Simulation summary

Ca$_{5}$Ir$_{3}$S$_{12}$ (space group P-62m), +0.8% uniaxial deformation along [1-100]; PBEsol; average volume per atom 20 A^3/atom
Cd$_{4}$SnTe$_{5}$ (space group Imm2); PBEsol; theoretical band gap E$_{g}$ 1.0 eV